{"compound": "shorted metal-ferroelectric-metal structure of Pca2_1 Hf0.5Zr0.5O2(001) with Mo(110) as top and bottom electrodes", "system": "8 cation planes thick, ordered alloy, bcc Mo strained to fit the film, abrupt single-domain model, polarization counted from cubic fluorite, polarized from bottom to top, with one O vacancy between cation planes 6 and 7 from the bottom, on a site that is threefold in the bulk, one per 79 Å², neutral cell, planes counted from the interface that the polarization points away from", "method": "r²SCAN+rVV10", "remark": "not checked against measurements", "average Bader charge of the cations in cation plane 7 [e]": 2.62, "average Bader charge of the cations in cation plane 8 [e]": 2.26}